| formula | symmetry | functional | remark | ΔE_mix vs. R3m SnSi4C5 and R3m TiSi4C5 [meV/atom] |
|---|---|---|---|---|
| TiSnSi8C10 | R3m | DFT (PBEsol) | doubtful: the cell and its end members may not have kept one structure | 3.967 |